DFT results

Formula & Symmetry & Case & Functional & Theoretical bandgap energy [eV] \\
\hline
YAgS2 & P-421m & (001) surface, 16.3 Å film & HSE & 2.55 \\
ZrNi2Si2 & Fmmm, No. 69 & - & r²SCAN & 0.00 \\
Nb2Ni3Si & P63/mmc & - & HSE & 0.00 \\
Cd3Zn2S2Se3 & R3m & - & HSE & 1.59 \\
KAgF5 & C2/m, No. 12 & - & mBEEF & 0.00 \\
Mo4AlSi3Ge4 & Imm2 & - & r²SCAN+rVV10 & 0.00 \\
Y4N3 & R-3m, No. 166 & (11-20) slab, slab thickness = 6.9 Å & GGA-PBEsol & 0.00 \\
ScZrTi2P2 & I4mm, No. 107 & - & GGA-PBEsol & 0.00 \\
Na2LiRhH6 & Fm-3m, No. 225 & (1 1 0) slab, slab thickness = 7.6 Å & GW (G₀W₀@r²SCAN) & 5.20 \\
HfTa3C2As2 & P3m1, No. 156 & (11-20) slab, slab thickness = 8.3 Å & r²SCAN & 0.00 \\
Ti3NiAg2Al15 & Cm, No. 8 & - & HSE & 0.00 \\
Zr2Pt3Si4 & Cmce, No. 64 & - & HSE & 0.00 \\